First-principles data

| compound | symmetry | functional | result |
|---|---|---|---|
| Tb₂GeBr₂ | No. 164 | r²SCAN+rVV10 shifted to the HSE06 gap | zero-frequency electronic refractive index 3.48; electronic part of the relative permittivity (ε_el) 12.1; index of refraction at 589 nm 2.32; long-wavelength birefringence 1.108; double refraction for 589 nm light 1.068; E_onset (direct absorption, α = 1/μm) 0.84 eV |
| BaRuGa₃ | No. 221 | r2SCAN | volume 23 Å3/atom |